Simulation summary

Calculations on the reaction Ti(NH2)Cp2* → TiCp2* + NH2* on N/Ti-terminated TiN(100) with rev-vdW-DF2 yield a transition-state Ti–N bond length for the bond being broken of 3.25 angstrom, an absolute value of the transition-state imaginary frequency, frozen slab of 196 cm^-1, a net atomic Bader charges summed over the adsorbate in the transition state of -0.67 e and a change in forward activation energy on including zero-point energy of -0.04 eV.